{"formula": "Hf₄CrN₃", "sg": "P6₃/mmc", "case": "substitutional Ti impurity at the Hf site (3-fold site), doped with 4.17% titanium", "xc": "r2SCAN", "D(E) averaged from about 0.4 eV below to about 0.4 eV above EF [states/eV per atom]": 0.379, "spin polarization around the Fermi energy [%]": 14.28, "total spin moment ms of the cell [μB]": 8.396, "highest spin magnetic moment among all atomic sites [μB]": 3.055}
{"formula": "MgZn2WO6", "sg": "R3", "case": "neutral O vacancy (4-fold site), 40-atom cell, from the pure elements", "xc": "r2SCAN", "defect formation enthalpy ΔHf [eV]": 5.00}